At the r2SCAN level, a Ga dangling bond (backed by three As) with added OH near the interface of Al2O3 on In0.5Ga0.5As(110) (0.8 Å into the In0.5Ga0.5As from interface 2, the lower (110) face of In0.5Ga0.5As against Al2O3) (remark: one site in one model; the site was built around H, so may be tight; a lower structure may be missing; the passivant also bonds to other atoms; includes a wider rearrangement of the stack; not checked against measurements) shows a passivation reaction energy (negative if exothermic) exchanging atoms with O2 molecules and H2 molecules (Fermi level at mid-gap of In0.5Ga0.5As) of -4.12 eV and a passivation reaction energy (negative if exothermic) from H2O, releasing 1/2 H2 (Fermi level at mid-gap of In0.5Ga0.5As) of -1.64 eV.